Computed values

Compound, Symmetry, System, Functional, Result
diamond cubic silicon, -, pair made of a Ga substitutional and a C substitutional, DFT-HSE06, total spin moment for q = -1 0 Bohr magnetons
cubic scandium oxide, -, Al interstitial, r2SCAN with HSE06 band edges, (0/-1) acceptor level above the valence band 5.07 eV; (0/-1) acceptor level below the conduction band 0.63 eV
Heusler LuNi2Sn, Fm-3m, "(100) surface, ending in half a plane of Ni over LuSn", DFT-r2SCAN, surface energy γ 1.66 J m-2
Ga7BN8, Cm, Be on B's site, DFT-HSE06, (0/-1) acceptor level above the valence band 0.15 eV; (0/-1) acceptor level below the conduction band 3.28 eV